First-principles data

zirconium tin sulfide ZrSn2S6 [P-31m], P-31m order with 33% unlike pairs | r2SCAN+rVV10 (remark: doubtful: it includes the strain energy of another functional's geometry) | total energy minus that of the P-31m configuration in which 67% of pairs are unlike: -43.57 meV per atom